First-principles data

crystal & space group & theory & valence-band-edge weight projected onto lead s orbitals [%] \\
\hline
Br2Pb & P4_2/mnm & r²SCAN+rVV10 & 22 \\
F7HfPb & Pm & r²SCAN & 44 \\
Cl6MnPb & R-3m & r²SCAN+rVV10 & 3 \\
tetragonal Br5CsPb2 & - & r²SCAN+rVV10 & 12 \\
Li2PbBr4 & P4/mmm & r²SCAN+rVV10 & 30 \\